DFT results

Q: What does GGA-PBEsol give for the (110) surface plane of CuMoO4 in Cmcm, No. 63 (9.6 Å film)?
A: The surface energy γ is 2.0 J/m².